First-principles data

According to r²SCAN, CeFe2AsN in Cmcm has a formation energy of -0.81 eV per atom.